DFT results

Co4As3PSeS3 in R3, rhombohedral
functional: r2SCAN
ΔEf: -0.49 eV per atom

Cd3Al3SbAs2Se3 in Cm, monoclinic
functional: AM05
remark: doubtful: it includes the strain energy of another functional's geometry
ΔEf: -0.45 eV per atom

Sr2Cu2In in Immm, orthorhombic
functional: PET-OMAD-S (machine-learned potential)
ΔEf: -0.18 eV per atom

BeCdGeS2O2 in C2, monoclinic
functional: MS0
ΔEf: -1.30 eV per atom

Sr3CaO4 in Cmmm, orthorhombic
functional: AM05
ΔEf: -2.98 eV per atom

Ga2AsSb in Pmn21
functional: r2SCAN
ΔEf: -0.32 eV per atom

TiPdNiAl in F-43m, cubic
functional: BLYP
remark: doubtful: it includes the strain energy of another functional's geometry
ΔEf: -0.64 eV per atom

Ti3MoCu2 in P4/mmm, tetragonal
functional: LDA
remark: doubtful: it includes the strain energy of another functional's geometry
ΔEf: -0.09 eV per atom